1. polar o-HfO<sub>2</sub> with 12.5% of the cations replaced by Tb and 3.12% of the O sites left vacant as compensation, zero external stress, single Hf<sub>28</sub>Tb<sub>4</sub>O<sub>62</sub> SQS cell, concerted ferroelectric switching by O migration across the cation layers via Pbcm: r²SCAN+rVV10 (remark: not checked against measurements) switching barrier 179.5 meV per formula unit, energy of the reversed state relative to the start, with the dopants left in place 25.3 meV per formula unit, spontaneous polarization (half the charge switched along c) 69.5 μC/cm²
2. wurtzite-type AlN with magnesium substituted on 8.33% and vanadium on 4.17% of the cation sites, fully relaxed, one Al<sub>42</sub>Mg<sub>4</sub>V<sub>2</sub>N<sub>48</sub> SQS, uniform switching through the layered hexagonal (P6_3/mmc) structure: HSE06 on r²SCAN+rVV10 geometries (remark: not checked against measurements) switching barrier 178.6 meV per formula unit
3. polar o-ZrO<sub>2</sub> with 6.25% of the cations replaced by Eu and 1.56% of the O sites left vacant as compensation, unstressed, a single quasi-random Zr<sub>30</sub>Eu<sub>2</sub>O<sub>63</sub> supercell, uniform P reversal in which polar and spacer layers trade places: LDA (remark: not checked against measurements) switching barrier 16.4 meV per formula unit, energy of the reversed state relative to the start, with the dopants left in place 8.4 meV per formula unit, spontaneous polarization (half the charge switched along c) 49.2 μC/cm²
4. wurtzite-structure AlN with 8.33% of its cation sites occupied by Y, (0001) film, ε<sub>xx</sub> = ε<sub>yy</sub> = -2%, single SQS cell (Al<sub>44</sub>Y<sub>4</sub>N<sub>48</sub>), lowest unconstrained switching pathway found, 48 f.u. switched: r²SCAN+rVV10 (remark: not checked against measurements) switching barrier 73.2 meV per formula unit
5. polar orthorhombic (space group No. 29) ZrO<sub>2</sub> with Mg on 3.12% of cation sites, compensating V_O on 1.56% and uncompensated V_O on 3.12% of O sites, zero external stress, single Zr<sub>31</sub>MgO<sub>61</sub> SQS cell, concerted ferroelectric switching by O migration across the cation layers via Pbcm: r²SCAN+rVV10 (remark: not checked against measurements) switching barrier 118.8 meV per formula unit, energy of the reversed state relative to the start, with the dopants left in place 15.4 meV per formula unit, spontaneous polarization (half the charge switched along c) 65.9 μC/cm²
6. polar o-ZrO<sub>2</sub> with 6.25% of the cations replaced by La and 1.56% of the O sites left vacant as compensation, film orientation (111), biaxial strain -1%, one Zr<sub>30</sub>La<sub>2</sub>O<sub>63</sub> SQS, switching path: uniform, via Pbcm, oxygen through the cation planes: r²SCAN+rVV10 (remark: not checked against measurements) switching barrier 118.8 meV per formula unit, energy of the reversed state relative to the start, with the dopants left in place 7.6 meV per formula unit, spontaneous polarization (half the charge switched along c) 64.2 μC/cm², spontaneous polarization (normal to the film) 37.8 μC/cm²
7. polar orthorhombic ZrO<sub>2</sub> (space group Pca2_1) with 3.12% of the cations replaced by La and 3.12% by V, σ = 0, Zr<sub>30</sub>LaVO<sub>64</sub> SQS (one configuration), homogeneous P reversal through P4_2/nmc: HSE06 on r²SCAN+rVV10 geometries (remark: not checked against measurements) switching barrier 18.8 meV per formula unit
8. ZrO<sub>2</sub> in space group Pca2₁ (No. 29), (011)-oriented film under -1% epitaxial (biaxial) strain, coherent polarization switching through the tetragonal phase: r2SCAN (remark: not checked against measurements) switching barrier 39.3 meV per formula unit, spontaneous polarization (half the charge switched along c) 54.2 μC/cm²
9. polar orthorhombic (Pca21) ZrO2 with Al on 3.12% of the cation sites and H on 1.56% of the anion sites, stress-free, one quasi-random Zr31AlO63H cell, lowest unconstrained path found for polarization reversal in 32 formula units: r²SCAN+rVV10 (remark: not checked against measurements) switching barrier 33.5 meV per formula unit
10. O-substituted wurtzite Al<sub>0.75</sub>Sc<sub>0.25</sub>N (anion-site fraction 6.25%) with compensating cation vacancies (cation-site fraction 2.08%), (0001) film, ε<sub>xx</sub> = ε<sub>yy</sub> = +3%, single SQS cell (Al<sub>35</sub>Sc<sub>12</sub>N<sub>45</sub>O<sub>3</sub>), lowest unconstrained switching pathway found, 48 f.u. switched: r²SCAN+rVV10 (remark: not checked against measurements) switching barrier 52.2 meV per formula unit
11. wurtzite-type AlN with calcium substituted on 16.7% and silicon on 16.7% of the cation sites, (0001) layer under equibiaxial strain of -2%, one Al<sub>32</sub>Ca<sub>8</sub>Si<sub>8</sub>N<sub>48</sub> special quasi-random cell, domain-wall-free polarity inversion through the h-BN-like layered structure: LDA (remark: not checked against measurements) switching barrier 562.0 meV per formula unit, energy of the reversed state relative to the start, with the dopants left in place -10.5 meV per formula unit, spontaneous polarization (half the charge switched along c) 138.5 μC/cm²
12. wurtzite-type GaN with calcium substituted on 25% and niobium on 12.5% of the cation sites, zero stress, single Ga<sub>30</sub>Ca<sub>12</sub>Nb<sub>6</sub>N<sub>48</sub> SQS, lowest-energy unconstrained switching path found, 48 f.u. reversed: r²SCAN+rVV10 (remark: not checked against measurements) switching barrier 53.6 meV per formula unit
13. polar orthorhombic (Pca21) HfO2 with Sr on 3.12% of the cation sites and Nb on 6.25% of the cation sites, stress-free, one quasi-random Hf29Nb2SrO64 cell, uniform polarization reversal with the polar and spacer layers swapping roles: HSE06 on r²SCAN+rVV10 geometries (remark: not checked against measurements; may be too low, as this method's own top may lie elsewhere; another path to the same state is lower) switching barrier 34.0 meV per formula unit
14. wz-Zn<sub>0.67</sub>Mg<sub>0.33</sub>O alloyed with S at an anion fraction of 4.17%, fully relaxed, one Zn<sub>32</sub>Mg<sub>16</sub>O<sub>46</sub>S<sub>2</sub> SQS, uniform switching through the layered hexagonal (P6_3/mmc) structure: HSE06 on r²SCAN+rVV10 geometries (remark: not checked against measurements) switching barrier 89.9 meV per formula unit
15. wurtzite GaN with Sr on 8.33% of the cation sites and Si on 8.33% of the cation sites, stress-free, one quasi-random Ga40Sr4Si4N48 cell, lowest unconstrained path found for polarization reversal in 48 formula units: r²SCAN+rVV10 (remark: not checked against measurements) switching barrier 92.1 meV per formula unit
16. wurtzite-structure BeO with 41.7% of its cation sites occupied by Zn, zero stress, single Be<sub>28</sub>Zn<sub>20</sub>O<sub>48</sub> SQS, lowest-energy unconstrained switching path found, 48 f.u. reversed: HSE06 on r²SCAN+rVV10 geometries (remark: not checked against measurements) switching barrier 42.2 meV per formula unit